Simulation summary

amorphous InGaZnO4, O atom (bonded to 2 In, 1 Ga and 1 Zn; 3.39 Å from the defect) at interstitial H (charge +1; as a hydroxyl; nearest metals In at 2.5 Å, In at 2.7 Å, In at 2.7 Å, Ga at 2.7 Å and Ga at 2.8 Å) by r2SCAN (remark: not checked against measurements; a learned potential made the glass; without the cell's charged background, about 0.2 eV higher per unit of positive charge; with the core hole its sign may differ) => initial-state O 1s core-level binding energy shift relative to the O average in the defect-free film 0.00 eV, change in the atom's initial-state O 1s binding energy on introducing the defect 0.07 eV
Al2Cl6 on the (101) face of low-cristobalite SiO2 bearing 4.9 single silanol groups per nm², non-dissociative adsorption, θ = 0.61 nm⁻² by rev-vdW-DF2//r²SCAN+rVV10 (remark: the same calculation in r2SCAN+rVV10 missed its lab check; partly dissociated, with a bond stretched by over 18%; at best metastable, as a reacted form is lower in r2SCAN+rVV10) => adsorption energy E_ads (negative = exothermic) -1.20 eV